## BaLaCuS3 (Pnma)
r²SCAN+rVV10 shifted to the HSE06 gap results
n(0): 2.43
high-frequency dielectric constant ε∞: 5.92
index of refraction n for 589 nm light: 2.60
long-wavelength refractive-index anisotropy: 0.089
optical anisotropy Δn (589 nm): 0.092
photon energy hν at the 1 per micron onset of direct absorption: 2.50 eV

## YBiFe₆B₈O₂₄ (P2)
r²SCAN+U shifted to the HSE06 gap results
n(0): 1.98
high-frequency dielectric constant ε∞: 3.93
index of refraction n for 589 nm light: 2.05
long-wavelength refractive-index anisotropy: 0.088
optical anisotropy Δn (589 nm): 0.096
Abbe number Vd: 20

## NaAcS₂O₈ (P1̄)
r²SCAN shifted to the HSE06 gap results
n(0): 1.65
high-frequency dielectric constant ε∞: 2.72
index of refraction n for 589 nm light: 1.66
long-wavelength refractive-index anisotropy: 0.034
optical anisotropy Δn (589 nm): 0.036
Abbe number Vd: 79

## K₃SiF₇ (P4/mbm)
r²SCAN shifted to the HSE06 gap results
n(0): 1.39
high-frequency dielectric constant ε∞: 1.94
index of refraction n for 589 nm light: 1.40
long-wavelength refractive-index anisotropy: 0.003
optical anisotropy Δn (589 nm): 0.003
Abbe number Vd: 130

## TlK₃F₄ (Amm2)
r²SCAN shifted to the HSE06 gap results
n(0): 1.60
high-frequency dielectric constant ε∞: 2.55
index of refraction n for 589 nm light: 1.62
long-wavelength refractive-index anisotropy: 0.002
optical anisotropy Δn (589 nm): 0.002
Abbe number Vd: 30

## C4HN7O3 (P21/c)
r²SCAN+rVV10 shifted to the HSE06 gap results
n(0): 1.89
high-frequency dielectric constant ε∞: 3.56
index of refraction n for 589 nm light: 1.97
long-wavelength refractive-index anisotropy: 0.489
optical anisotropy Δn (589 nm): 0.560
Abbe number Vd: 13

## C₈H₂₀NiO₄P₂S₄ (P2₁/c)
r²SCAN+rVV10 shifted to the HSE06 gap results
n(0): 1.71
high-frequency dielectric constant ε∞: 2.92
index of refraction n for 589 nm light: 1.74
long-wavelength refractive-index anisotropy: 0.138
optical anisotropy Δn (589 nm): 0.155
Abbe number Vd: 36

## AgPS₃ (C2/m)
r²SCAN shifted to the HSE06 gap results
n(0): 2.40
high-frequency dielectric constant ε∞: 5.77
index of refraction n for 589 nm light: 2.57
long-wavelength refractive-index anisotropy: 0.222
optical anisotropy Δn (589 nm): 0.292
photon energy hν at the 1 per micron onset of direct absorption: 2.67 eV